Compound  Symmetry  System  Method  Result
MgSiP2 (magnesium silicon phosphide)  I-42d  temperature: 300  Boltzmann equation in PET-MAD, on a structure that the potential relaxed and DFT didn't  average phonon thermal conductivity at 300 K from Boltzmann transport with an ML potential 29.40 W m-1 K-1; MLIP-BTE lattice thermal conductivity κL in the best-conducting direction at 300 K 29.82 W m-1 K-1; lattice contribution to the thermal conductivity at 300 K, minimized over direction (Boltzmann equation, ML interatomic potential) 28.55 W m-1 K-1; max/min LTC anisotropy at 300 K (MLIP-BTE) 1.04; Tr(κL)/3 of the isotope-pure crystal at 300 K from the phonon Boltzmann equation with an ML interatomic potential 30.12 W m-1 K-1; average phonon broadening relative to mode frequency at 300 K from the BTE with a machine-learning force field 0.54 %
Au4Pb3  Cmcm  (041) surface  r²SCAN  surface energy 0.54 J m⁻²
Sc3Te4  R3m  -  r2SCAN+rVV10  crystallographic density Dx 5.33 g/cm3; formation energy ΔEcp relative to the most competing phases 84 meV/atom; atomization energy per atom 4.61 eV per atom; DOS at the Fermi level 0.34 per eV per atom
LiNiCoF6  P4_2nm  -  r2SCAN+U  B0 91 GPa
Pt5HgP  P4/mmm  wavelength: 633, thickness: 10  PBEsol, from the optical spectrum  ħω_p (Drude) 4.35 eV
SrSc2O2  I4/mmm  -  GGA-PBEsol  volume per atom 22.9 Å3/atom
Sc4SbTe3  I4/mmm  (100) surface  r2SCAN+rVV10  WF 3.27 eV
CrCoSi  Pnma  -  r²SCAN  crystallographic density Dx 6.43 g/cm3; formation energy ΔEcp relative to the most competing phases -62 meV/atom; atomization energy per atom 4.68 eV per atom
Sc2OsZn  P4/mmm  -  r²SCAN  magnetic moment per atom 0.00 Bohr magnetons per atom
GaZr4N3  P6_3/mmc  -  r²SCAN  B0 194 GPa
NbMo4  R-3m  (01-18) surface  r²SCAN  surface energy 3.10 J m⁻²
CdSiAsP  Cc  carriers: holes  HSE06 with spin-orbit coupling where it matters, at 300 K  HSE06 density-of-states hole mass mdh 0.36 m_e